Calculated properties

Task: estimate the rev-vdW-DF2 result for MoO$_2$(HCl)(NH) on Mo/N-terminated β-Mo$_2$N(001) (remark: this method missed its lab check; some starts fell apart, so it may be short-lived).
Answer: formation energy (reference states: Mo(s), HCl(g), NH$_3$(g), H$_2$O(g), H$_2$(g)) -2.80 eV

Q: What does HSE06 (relaxed in HSE06) give for N on O's site in amorphous In-Ga-Zn oxide (In:Ga:Zn = 2:3:1) (at an O site originally bonded to Ga at 1.83 Å, Ga at 1.87 Å, In at 2.16 Å, Fermi level at the conduction band minimum, against ½N2 and ½O2) (remark: a learned potential made the glass; not checked against measurements, and a related check on crystals missed; one site in one model)?
A: The E^f (q = +1) is 5.95 eV, the E^f (q = 0) is 4.90 eV and the E^f (q = -1) is 3.63 eV.